DFT results

rutile TiO2/ZrO2 (101) superlattice, 3 and 1 cation planes in turn, stress-free, space group P21/c, the ideal rutile cell's axes by r²SCAN+rVV10 (remark: this method missed its lab check; the rutile cell can't hold a distortion that may lower it; undoped rutile TiO2 comes out much too soft) => soft-mode frequency along the a axis 54 cm⁻¹, wavenumber of the soft transverse optical phonon polarised along b 54 cm⁻¹, frequency of the c-polarised soft phonon 54 cm⁻¹, proportion of the ionic dielectric response along a arising from the soft phonon 0.26, soft-mode fraction of the ionic dielectric constant along b 0.35, fraction of the c-axis ionic permittivity due to the soft mode 0.51
2H-WSe2 (P63/mmc) with Sb on 1% of the Se sites (3.2×10²⁰ cm⁻³), bulk layered crystal, periodic array of neutral dopants, at the undoped r2SCAN+rVV10 lattice, no spin-orbit coupling by LAK on r²SCAN+rVV10 geometries (remark: not checked against measurements; the sampled k-points may miss some valleys) => VBM position above E_F in the charged, jellium-compensated undoped cell with the same hole count 0.207 eV
gas-phase formation of Mo(CH3S)F5 and HF from MoF6 and CH3SH by protonolysis by r²SCAN-D4//ωB97X-D3(BJ) (remark: the same calculation in ωB97M-V missed its lab check on activation energies) => Δ‡H at 298 K (singlet PES, referenced to separated reactants) 46.3 kJ/mol
TaN in No. 225, (100) cleavage, with a stepped cut in a cell of 3.11 × 6.22 Å by r2SCAN (remark: not checked against measurements; in r2SCAN the structure is unstable, or nearly so, even before it's strained; may depend on the slab's thickness; r2SCAN probably overstates the clean faces' magnetism; the clean faces are a reconstruction, which may need heat to form; the slab has begun to turn into another phase) => relaxed work of separation W_sep for the lowest-energy structure found with r2SCAN (both surfaces combined) 0.965 J m⁻²
(110) surface of molybdenum, initially bare, with 28.6 hydrogen atoms added per square nanometer, recoil ejection of MoH2 from the surface, kick along the outward normal to the group MoH2 as a whole, which has 6 Mo-Mo and 5 Mo-H bonds to the surface and whose Mo lies 1.59 Å below the highest atom, 0.84 nm² cell at 0 K by PBEsol on r²SCAN geometries (remark: the same calculation in r2SCAN missed its lab check on differences between elements' cohesive energies) => energy cost of removing a neutral MoH2 group with both fragment and surface held rigid 8.44 eV
elementary step Hf(NH2)I* → Hf(NH2)* + I* at the Hf/N-terminated (100) surface of HfN by r²SCAN+rVV10//rev-vdW-DF2 (remark: the same calculation in rev-vdW-DF2 missed its lab check; close to its periodic image, so may depend on the cell's size; no saddle was found on the path; the top lies below the separated reactants or products) => energy of the highest point on the proposed path relative to the adsorbed reactant 0.78 eV
alpha-quartz SiO2, hafnium dopant on a silicon site paired with a tin dopant on a silicon site (Hf(Si)–Sn(Si)), charge -1, spin 1/2, about C1 symmetry, nucleus: Si with 4 O at 1.59 to 1.64 Å, 3.03 Å from the atom with the most spin by r²SCAN on HSE06 geometries (remark: a lower, rearranged state exists; the isotropic part lacks core polarization) => isotropic part of the ²⁹Si hyperfine tensor 6.96 MHz, ²⁹Si anisotropic hyperfine parameter b (with A∥ = a + 2b) -0.51 MHz
cubic Sc2O3 in Ia-3, Al on Sc's site next to F on O's site, in its lowest form at each charge by DD-r²SCAN (remark: not checked against measurements) => (1-/0) CTL above the VBM 6.06 eV, pressure coefficient of the energy separation from the VBM up to the (0/-1) level 17 meV/GPa, pressure coefficient of the depth of the (0/-1) charge transition level below the conduction band edge -9 meV/GPa
hydroxylated wurtzite ZnO(0001), with 5.6 bridging OH per nm², Si atom (bonded to 3 H and N) of intact adsorbed trisilylamine, coverage 0.92 per nm² by PBEsol ΔSCF on r²SCAN+rVV10 geometries (remark: not checked against measurements; the slab has an unscreened polarization field; at best metastable, as a reacted form is lower; a bond of the surface opens) => Si 2p3/2 XPS chemical shift vs. the Si atom bonded to 3 H and N in the free SiH3(NSi2H6) molecule -3.00 eV
clean GaAs(110) slab, C atom (bonded to O and 2 C; one of 2 alike) of intact adsorbed acetylacetone (enol), coverage 0.74 per nm² by r²SCAN ΔSCF on r²SCAN+rVV10 geometries (remark: not checked against measurements) => initial-state part of the C 1s shift (relative to C bonded to O and 2 C in gaseous Hacac, C-O 1.25 Å, C-C 1.43 to 1.50 Å) 1.67 eV
(111) BaF2 surface, ligand transfer F* + BCl3 → Cl* + BFCl2, which hands Cl to a top Ba atom (originally bonded to 7 F), 1.48 nm² cell by HSE06-D3(BJ)//r²SCAN+rVV10 (remark: r2SCAN+rVV10 missed its lab check on barriers; a lower path may exist; the saddle may be that of another motion) => E(TS) − E(adsorbed state) 0.44 eV, apparent activation barrier relative to the separated reactants -1.34 eV, E_a,rev (from an intermediate) 0.09 eV
an N vacancy with added OH near the interface of Si3N4 on the polar faces of GaN, 1.2 Å into the amorphous Si3N4 from interface 1, the Ga face, (0001), of GaN against Si3N4 by r2SCAN (remark: one site in one model; shallow levels aren't counted; the passivant doesn't stay bonded at the defect) => q(E_F = E_VBM), GaN 2 e, favored charge state under n-type-limit conditions, E_F = E_C of GaN 0.00 e